With rev-vdW-DF2, we obtain for orpiment (As2S3) a directionally averaged hole effective mass (harmonic mean) of 0.757 mₑ. Calculations on tetragonal N2 O1 Sc1 Ta1 (space group P4mm, No. 99) (pressurized to 10 GPa) with r2SCAN (remark: doubtful) yield a directionally averaged hole effective mass (harmonic mean) of 0.517 mₑ. With AM05, we obtain for orthorhombic Cs2 Te3 (space group Cmc21, No. 36) (-1% strain applied along the [100] axis) a directionally averaged hole effective mass (harmonic mean) of 1.135 mₑ. Calculations on trigonal Ca1 Pb2 S3 (space group P-3m1, No. 164) with PBEsol yield a directionally averaged hole effective mass (harmonic mean) of 0.238 mₑ, a G_VRH of 33.79 GPa, an aggregate Young's modulus Y (VRH) of 85.49 GPa, a single-crystal elastic constant C11 of 100.9 GPa and a single-crystal elastic constant C12 of 32.51 GPa. Calculations on rhombohedral Ba1 Ge2 O6 Zn1 (space group R-3, No. 148) (using the SrZnGe2O6 cell parameters) with mBJ (remark: doubtful) yield a directionally averaged hole effective mass (harmonic mean) of 2.586 mₑ. With PBEsol, we obtain for cubic SrTiO3 (remark: doubtful) a directionally averaged hole effective mass (harmonic mean) of 1.114 mₑ. With r2SCAN, we obtain for monoclinic Al1 As2 Ga5 Sb4 (space group Cm, No. 8) a directionally averaged hole effective mass (harmonic mean) of 0.079 mₑ. Calculations on monoclinic Ba1 Cd1 Sr2 Te4 (space group P2/m, No. 10) with MS-PBEl yield a directionally averaged hole effective mass (harmonic mean) of 0.381 mₑ. Calculations on monoclinic C6H4BBrO2 (space group C2/c, No. 15) (-2.25% (001) biaxial strain, out-of-plane dimension fixed) with HSE06+D3 (remark: doubtful) yield a directionally averaged hole effective mass (harmonic mean) of 2.998 mₑ. With r2SCAN, we obtain for TiAlTa2O8 (space group I-4) (on the lattice of YAlTa2O8) (remark: doubtful) a directionally averaged hole effective mass (harmonic mean) of 4.584 mₑ. Calculations on tetragonal Ge1 Sc2 Te1 (space group I-42d, No. 122) with PBEsol yield a directionally averaged hole effective mass (harmonic mean) of 0.703 mₑ. Calculations on monoclinic Cl8 Hg2 Pd1 Rb2 (space group C2/m, No. 12) with r2SCAN (remark: doubtful) yield a directionally averaged hole effective mass (harmonic mean) of 4.519 mₑ. With r2SCAN+SOC, we obtain for La6UO12 (space group R-3) (+1.5% biaxial strain in the (0001) plane) (remark: doubtful) a directionally averaged hole effective mass (harmonic mean) of 3.620 mₑ. With r2SCAN, we obtain for tetragonal Al1 Au1 Hg2 S4 (space group I-42m, No. 121) (remark: doubtful: the gap is so narrow that the bands may be inverted) a directionally averaged hole effective mass (harmonic mean) of 0.981 mₑ. With r2SCAN+D3(BJ), we obtain for triclinic C3H5NS2 (space group P-1, No. 2) (pressurized to 1.5 GPa) a directionally averaged hole effective mass (harmonic mean) of 1.090 mₑ. With GLLB-SC, we obtain for InS (space group Pnnm) (+3% shear strain between [010] and [001]) a directionally averaged hole effective mass (harmonic mean) of 0.606 mₑ.